Simulation summary

formula  system  functional  remark  strongest-binding-site segregation energy, relative to the most stable site in bulk Ir (negative if bound) [eV]
C at the Σ9 (114)[1-10] symmetric tilt grain boundary in fcc Ir  0.8 solute atoms per nm²  r²SCAN  this method missed its lab check; a lower structure may exist  -1.83